DFT results

formula  case  theory  remark  final-state component of the Al 2p3/2 CLS (referenced to the substrate line) [eV]
partially F-terminated AlN(0001) (three F to every four top Al atoms)  surface Al atom (bonded to F and 3 N; 1.7 Å below the adsorbate-free surface's top heavy atom; one of 2 alike) beside intact adsorbed MoO2Cl2, surface coverage 1.00 nm⁻²  r2SCAN ΔSCF on r2SCAN+rVV10 geometries  its lab check passed, but had no case like this; the slab has an unscreened polarization field; a bond of the surface opens  0.41